When IrYSeS2 (Pnma, orthorhombic) is calculated with HSE06+D3, the calculated band gap Eg is 1.81 eV. We ran r2SCAN meta-GGA on Zr4Ca3NaN8 (R-3m, rhombohedral) and found that its average volume per atom is 13.2 Å3/atom. We ran phonons at Γ and the response to a field (r2SCAN) on Bi4Al2Ba3 (C2/c, monoclinic) (temperature: 900, bands: hse06, carriers: holes, doping: 19) and found that its εs (AMSET input) is 20.2 and its ħω_po is 12 meV. We ran r2SCAN meta-GGA on SrHfS2 (P63/mmc) and found that its net magnetization is 0.00 μB per atom.